Computed values

Compound; System; Functional; Remark; Result
α-cristobalite SiO₂(101), θ(F) = 4.9 nm⁻²; ligand transfer F* + HfCl4 → Cl* + HfFCl3, which hands Cl to a top Si atom (originally bonded to 3 O and 1 F), in-plane supercell area: 1.63 nm2; RPBE//r2SCAN+rVV10; "r2SCAN+rVV10 missed its lab check on barriers; a higher saddle may lie on the way"; "activation energy Ea, referenced to the adsorbed state 1.42 eV; energy of the TS referenced to the separated reactants 1.73 eV; reverse activation energy from the adsorbed products 1.09 eV; overall energy barrier, desorption included (largest energy rise from any state to any later state) 1.73 eV"
Ge(100)-2×1 with the dangling bond of every dimer atom saturated by one F; etch step (*Ge)2(*GeF)GeF + H2O(g) + H2O(g) → (*Ge)2(*GeF)Ge(OH) + HF(g) + H2O(g) (H2O replacing F, with a second H2O as the proton's relay), lateral cell size: 1.28 nm²; HSE06-D3(BJ)//r2SCAN+rVV10 with a ωB97M-V cluster correction; r2SCAN+rVV10 missed its lab check on barriers; "forward barrier from the adsorbed state 0.44 eV; ΔE‡ measured from the separated reactants -0.92 eV; reverse activation energy relative to the adsorbed products 0.20 eV; overall activation energy (maximum energy rise from any state to any later state, desorption included) 1.52 eV"
β-Si₃N₄(0001) with surface densities of 6.0 NH₂/nm² and 6.0 NH/nm²; etch step (*N)2(*NH)Si(NH2) + HI(g) → (*N)2(*NH)SiI + NH3(g) (HI replacing NH2), in-plane supercell area: 1.50 nm2; ωB97M-V//r2SCAN+rVV10 with a CCSD(T) cluster correction; "r2SCAN+rVV10 missed its lab check on barriers; a higher saddle may lie on the way; the saddle covers only a later part of the step; the saddle may be that of another motion"; activation energy Ea, referenced to the adsorbed state 2.02 eV